Hf3ZrTi2N6 (No. 123)
functional: HSE06
computed band gap: 0.00 eV

AlCu (No. 191)
functional: AM05
density of electronic states g(E) within roughly 0.2 eV on either side of the Fermi level: 0.306 states/eV per atom

ordered W0.5Mo0.5 (No. 227)
functional: r2SCAN
total EPC strength λ: 0.311
electronic mean free path ℓ at 300 K: 14.89 nm

SrPt3Al2 (No. 191), lattice parameters set to LaPt3Al2 values
functional: PBEsol
electrical resistivity at 300 K: 10.0 μΩ·cm

MgHfIrGa (No. 216)
functional: PBEsol
enthalpy of formation: -0.53 eV per atom

LaPO3 (R3m)
functional: PBEsol
remark: doubtful
effective mass of electrons: 1.95 m_e

Rb2HfBr4I2 (No. 12), lattice parameters set to Rb2TiBr4I2 values
functional: PET-OMat-S (machine-learned potential)
lowest q = 0 optical phonon frequency ν_opt (minus sign if imaginary): 16.75 cm-1

LaAg5 (No. 216)
functional: HSE06
atomic volume: 20.9 Å^3/atom

NaCaLaH6 (No. 143)
functional: r2SCAN
remark: doubtful
direction-averaged hole mass mh (harmonic mean): 1.735 m_e

W2MoS6 (No. 8), (001) plane strained biaxially by +2.4%, remaining dimensions unchanged
functional: r2SCAN+D3(BJ)
lowest q = 0 optical phonon frequency ν_opt (minus sign if imaginary): 110.9 cm-1

NdHI2 (No. 194), under +2.25% shear between [11-20] and [0001]
functional: HSE06+D3(BJ)
remark: doubtful: the run may have ended in a false, metastable or unconverged electronic or spin state
computed band gap: 2.78 eV

Ca2AlF8 (No. 12), under +1.5% shear between [100] and [010]
functional: MVS
density of electronic states g(E) within roughly 0.4 eV on either side of the Fermi level: 1.072 states/eV per atom

ordered Mg0.5Zn0.5O (No. 31), +0.8% (001) biaxial strain
functional: PBEsol on HSE06 bands + SOC
electron mobility (directional average, 300 K): 241.3 cm2/V·s
mean mobility of electrons parallel to the strained plane at T = 300 K: 254.0 cm2/V·s
μe at 300 K (⊥ strained plane): 216.1 cm2/V·s

HfIrPtNi (No. 47)
functional: PBEsol
Hill-averaged Poisson ratio: 0.287
longitudinal wave velocity of the polycrystalline aggregate: 4.849 km/s
polycrystalline transverse sound velocity: 2.649 km/s
θD from elastic constants: 360.2 K

AgAlTe2 (No. 122)
functional: optB86b-vdW
enthalpy of formation: -0.30 eV per atom

Cu7Si (No. 225), uniaxial strain ε = +0.5% along [110]
functional: HSE06
lowest q = 0 optical phonon frequency ν_opt (minus sign if imaginary): 79.64 cm-1

Y2S2Se (No. 71), under +4.5% shear between [010] and [100]
functional: DD-r2SCANH
computed band gap: 3.12 eV

Co2PtNi (No. 139), -3% (100) biaxial strain
functional: PET-OMat-S (machine-learned potential)
remark: without LO-TO splitting
maximum zone-center phonon frequency (no LO-TO splitting): 268 cm-1

W2MoRu (No. 225), lattice parameters set to Nb2MoRu values
functional: PET-OMAD-S (machine-learned potential)
lowest q = 0 optical phonon frequency ν_opt (minus sign if imaginary): 50.17 cm-1

Ba2Cd2Au4ZnAg (No. 21)
functional: vdW-DF-cx
density of electronic states g(E) within roughly 0.4 eV on either side of the Fermi level: 0.411 states/eV per atom

InAs (No. 87)
functional: HSE06
enthalpy of formation: 0.13 eV per atom
observed: InAs (F-43m): formation enthalpy -0.304 eV/atom (298 K)

ordered Ga0.75Al0.25N (No. 215), +0.8% (001) biaxial strain
functional: MS-B86bl
atomic volume: 11.4 Å^3/atom

TiTaNb2Mo4 (No. 166), lattice parameters set to TiTaW2Mo4 values
functional: PBEsol
basal-plane ρe-ph at 300 K: 8.839 μΩ·cm
phonon contribution to the c-axis resistivity at 300 K: 8.614 μΩ·cm
total EPC strength λ: 0.472
electronic mean free path ℓ at 300 K: 8.252 nm

Mg2PdAuAl (No. 15)
functional: r2SCAN
average distance from Pd to its 10 nearest neighbors: 2.770 Å
average distance from Au to its 10 nearest neighbors: 2.778 Å